Computed values

Formula; Space group; Case; Theory; Ionization potential [eV]; measured
C₄H₆Mn₂O₆ (010); P2₁/c; H₂O termination above O, from the bulk band edges; HSE06; 5.5; -
CsCu₅Se₃ (001); Pmma; Cs termination above 2 Se, from the bulk band edges; r2SCAN; 2.1; -
GaTaO₄ (111); C2/m; O termination above TaO and Ga, from the bulk band edges; HSE06; 8.3; -
Bi₂(SO₄)₃ (0001); R3̄; Bi termination above 3 O, from the bulk band edges; r2SCAN; 7.7; -
ordered Mg₀.₂₅Zn₀.₇₅Se (110); I4̄2m; MgZnSe₂ termination above Zn₂Se₂, from the bulk band edges; HSE06; 6.3; -
Sr₃Hf₂O₇ (110); Ccce; O (out of SrO₂) termination above SrO (out of SrO₂) and HfO, from the bulk band edges; HSE06; 6.5; -
CaTiF₅ (110); C2/c; F termination above F and Ca, from the bulk band edges; r²SCAN+U; 5.1; -
CaY2S4; Pnma; (001) surface, ending in S over Y, from the bulk band edges; r2SCAN; 6.0; -
Ce₄NS₃Cl₃ (100); Cmc2₁; Cl (out of CeSCl) termination above CeS (out of CeSCl) and Ce₂NSCl, from the bulk band edges; r2SCAN; 4.3; -
Zn(N₃)₂ (010); P2₁/c; N termination above N, from the bulk band edges; r²SCAN+rVV10; 7.3; -
Fe₂TiO₅ (001); C2/c; O termination above Fe, from the bulk band edges; r²SCAN+U; 7.2; -
AgBiFe₂O₆(O₂); P1; (111) slab, a half layer of O termination above O, from the bulk band edges; HSE06; 6.8; -
alpha-As₂Se₃ (021); -; 2 Se termination above As, from the bulk band edges; HSE06; 6.2; -
BeCN2; I-42d; (310) surface, ending in Be over N, from the bulk band edges; r2SCAN; 7.3; -
CoAs₂O₆ (101̄1); P3̄1m; O termination above O and As, from the bulk band edges; HSE06; 8.6; -
NiAs-type MgTe (101̄0); -; Te termination above 2 Mg, from the bulk band edges; r²SCAN+rVV10; 5.9; -
ZnO (101̄0); P6₃mc; Zn₂O₂ termination above Zn₃O₃, from the bulk band edges; HSE06; 7.0; ZnO (zincite, P63mc): ionisation energy = 7.8 eV (film, nanostructure, nanocrystalline coating, surface not cleaned in vacuum, XPS valence band edge)
CuAlS2; P-4m2; (112) surface, ending in CuAlS2 over CuAlS2, from the bulk band edges; r2SCAN; 5.5; -
ordered Mg₀.₄Cd₀.₂Zn₀.₄Te (001); I4̄m2; a half layer of Zn termination above Te and Cd, from the bulk band edges; r²SCAN+rVV10; 5.5; -
Mg₂B₂₄C (110); P4̄n2; 2 B termination above 2 B and 2 B, from the bulk band edges; HSE06; 7.1; -
BiF₅ (100); I4/m; F termination above F, from the bulk band edges; r²SCAN+rVV10; 11.0; -
Ta₂O₃(SeO₄)₂ (0001); R3̄m; O termination above Se, from the bulk band edges; HSE06; 10.4; -
Cu₃PSe₄ (101); I4̄2m; a half layer of Cu termination above Se and Cu, from the bulk band edges; HSE06; 5.1; -
SrZrF6; Cmme; (110) surface, ending in F over F and F, from the bulk band edges; r2SCAN; 9.4; -
antifluorite Rb2O; Fm-3m; (110) surface, ending in half a plane of Rb2O over Rb2O, from the bulk band edges; r²SCAN+rVV10; 2.2; -
Zn₄BeS₅ (1110); I4̄m2; Zn₄BeS₅ termination above Zn₄BeS₅, from the bulk band edges; HSE06; 6.7; -
Al2AsP; P-4m2; (100) surface, ending in AlP over AlAs, from the bulk band edges; r2SCAN; 5.7; -
BaCuScS3; Cmcm; (100) surface, ending in BaCuScS3 over BaCuScS3, from the bulk band edges; HSE06; 4.5; -
Y₂AgCuO₄ (101̄0); P6̄m2; CuO₂ termination above 2 Y, from the bulk band edges; r2SCAN; 5.0; -
Ag₂GeSe₂S (110); Cmc2₁; SeS termination above Ge, from the bulk band edges; r²SCAN+rVV10; 5.6; -
Pb₇SnTe₈ (100); Fm3̄m; Pb₄Te₄ termination above Pb₃SnTe₄, from the bulk band edges; r²SCAN+rVV10; 4.2; -
K2PtTe2; Immm; (001) surface, ending in K over PtTe2, from the bulk band edges; r²SCAN+rVV10; 2.5; -